Simulation summary

Task: estimate the HSE06 result for InCdBiBr5Cl in #1.
Answer: enthalpy of formation -0.94 eV per atom

Q: What does PBEsol give for TaAl2W6Ti3 in #44?
A: The enthalpy of formation is -0.05 eV per atom.

Q: What does r2SCAN give for CaMgNi4 in F-43m?
A: The enthalpy of formation is -0.13 eV per atom.

Task: estimate the SCAN+rVV10 result for PbCl4 in #121.
Answer: enthalpy of formation -0.77 eV per atom

Q: What does r²SCAN+rVV10 give for MoIr4Al5 in P4/mmm (remark: doubtful: it includes the strain energy of another functional's geometry)?
A: The enthalpy of formation is -0.85 eV per atom.

Task: estimate the PET-OMat-S (machine-learned potential) result for Mg2Cd3Se3S2 in #8.
Answer: enthalpy of formation -0.90 eV per atom

Task: estimate the r2SCAN result for AgPbAsO4 in #2.
Answer: enthalpy of formation -1.20 eV per atom

Q: What does HSE06 give for Zn2SnGeO6 in #146?
A: The enthalpy of formation is -1.59 eV per atom.

Q: What does vdW-DF3-opt1 give for Ag2ZrCl6 in R-3?
A: The enthalpy of formation is -1.37 eV per atom.

Task: estimate the PET-MAD-S 1.6 (machine-learned potential) result for La2Zr2BiPb in #74.
Answer: enthalpy of formation -0.65 eV per atom

Task: estimate the r2SCAN result for TiZr2N in Immm.
Answer: enthalpy of formation -1.05 eV per atom

Q: What does PBEsol give for LiAuPbTe2 in #13?
A: The enthalpy of formation is -0.40 eV per atom.

Q: What does WC give for Ca2Co3Pt in #166?
A: The enthalpy of formation is -0.20 eV per atom.

Task: estimate the r2SCAN result for Tl2AgBiCl6 in #225.
Answer: enthalpy of formation -1.04 eV per atom

Task: estimate the PBEsol result for Pb3Zn2STe4 in #8.
Answer: enthalpy of formation -0.26 eV per atom

Q: What does HSE06 give for InAl2P2Bi in P3m1 (remark: doubtful: it includes the strain energy of another functional's geometry)?
A: The enthalpy of formation is -0.24 eV per atom.

Task: estimate the r2SCAN result for In2TaAlB8 in #191.
Answer: enthalpy of formation 0.01 eV per atom

Task: estimate the r²SCAN+D3(BJ)-ATM result for InSbS3 in #62.
Answer: enthalpy of formation -0.62 eV per atom

Task: estimate the PBEsol result for SrSiAs2 in #122.
Answer: enthalpy of formation -0.62 eV per atom

Task: estimate the PBEsol result for Cd4Se3O in #8.
Answer: enthalpy of formation -0.60 eV per atom

Task: estimate the PET-OMat-S (machine-learned potential) result for SrC6 in #166.
Answer: enthalpy of formation -0.15 eV per atom

Task: estimate the MS2 result for chalcopyrite AgTlSe2 (remark: doubtful: it includes the strain energy of another functional's geometry).
Answer: enthalpy of formation -0.13 eV per atom

Q: What does MACE-MPA-0 (machine-learned potential) give for Ca2NiPtGa in #44?
A: The enthalpy of formation is -0.69 eV per atom.

Task: estimate the LDA result for Ca2Ni in #140.
Answer: enthalpy of formation -0.05 eV per atom

Task: estimate the PBEsol result for Zr2Ir3Ga2 in #166.
Answer: enthalpy of formation -0.67 eV per atom

Q: What does vdW-DF3-opt2 give for Sr2Zn4AlGaGe2 in #38?
A: The enthalpy of formation is -0.40 eV per atom.

Q: What does LAK give for TiMoGeC3 in #156 (remark: doubtful: it includes the strain energy of another functional's geometry)?
A: The enthalpy of formation is 0.20 eV per atom.

Q: What does PBEsol give for MgZnSSe in Cc?
A: The enthalpy of formation is -1.02 eV per atom.

Q: What does MACE-MPA-0+D3(BJ) (machine-learned potential) give for Sb2SSeTe in P21/m?
A: The enthalpy of formation is -0.26 eV per atom.

Q: What does r²SCAN+D3(BJ)-ATM give for Zr2SnS2Se4 in P3m1?
A: The enthalpy of formation is -1.27 eV per atom.

Q: What does HSE06 give for TaMo2N3 in #155?
A: The enthalpy of formation is -0.60 eV per atom.

Q: What does PBEsol give for Fr2AgScBr2Cl4 in #139?
A: The enthalpy of formation is -1.76 eV per atom.